H-doped Σ3 (111)[1-10] coherent twin grain boundary of fcc Ir, interstitial solute, areal density 1.3 nm⁻² by r²SCAN + Landauer transport (remark: this method missed its lab check on pure metals' clean boundaries; the solute hardly binds there; the solute's site lies off the boundary plane; may not be converged) → specific resistance added to the clean boundary's 0.0043 fΩ m², specific resistance 0.102 fΩ m², mean electron reflection probability 16.2 %, Landauer conductance per area 1.587 ×10¹⁵ S/m²